First-principles data

hybrid DFT (HSE06) predicts that MoBe8Sn4Si3As16 (#82) has a calculated band gap E_g of 1.18 eV.